First-principles data

crystal  space group  theory  remark  energy of mixing from BaMgPdZn and BaMgPdCd in the R3m structure [meV/atom]
Ba3Mg3Pd3Zn2Cd  Cm, No. 8  AM05  doubtful: it includes the strain energy of another functional's geometry  1.617